[HSE06 on r²SCAN+rVV10 geometries] layered hexagonal AlN (constrained planar) with 8.33% of the cations replaced by La in complete columns along the c axis, fully relaxed Al₄₄La₄N₄₈ supercell (remark: not checked against measurements): VBM position with the wurtzite VBM as zero, anion-aligned = 0.89 eV, E_CBM − E_CBM(wurtzite), aligned at the anions = -0.43 eV
[HSE06 on r²SCAN+rVV10 geometries] Zn/Ti co-doped zinc-blende GaN (4.17% Zn and 4.17% Ti, as fractions of cation sites), 0 GPa, Ga₄₄Zn₂Ti₂N₄₈ quasirandom supercell, single configuration (remark: not checked against measurements): VBM position with the wurtzite VBM as zero, anion-aligned = 0.36 eV, E_CBM − E_CBM(wurtzite), aligned at the anions = -0.19 eV
[HSE06 on r²SCAN+rVV10 geometries] zinc blende AlN with Y on 25% of the cation sites, stress-free, one quasi-random Al36Y12N48 cell (remark: not checked against measurements): VBM position with the wurtzite VBM as zero, anion-aligned = -0.10 eV, E_CBM − E_CBM(wurtzite), aligned at the anions = -0.36 eV
[HSE06 on r²SCAN+rVV10 geometries] zb-ZnO:Be with Be on 41.7% of cation sites, 0 GPa, Zn₂₈Be₂₀O₄₈ quasirandom supercell, single configuration (remark: not checked against measurements): VBM position with the wurtzite VBM as zero, anion-aligned = -0.03 eV, E_CBM − E_CBM(wurtzite), aligned at the anions = -0.12 eV